## bare TiN(100) vs. amorphous SiO2 (4.1 OH nm⁻²), initial uptake of MoCl5 after the inhibitor CF3COOH (100 Pa; a full layer wherever it stays), precursor at 10 Pa
transition-state theory on rev-vdW-DF2//r²SCAN+rVV10 (no better than guessing on published processes) results
remark: this method missed its lab check on sticking probabilities; first steps on ideal surfaces, not a film's selectivity; one patch of a glass that a learned potential made; the slab has a lower form; this approach missed its lab check on selectivity; uptake on TiN(100) may be too low
log10(rate on TiN(100) / rate on SiO2) at 250 °C: -32.0
log10(rate on TiN(100) / rate on SiO2) at 400 °C: -25.3
log10(rate on TiN(100) / rate on SiO2) at 550 °C: -21.0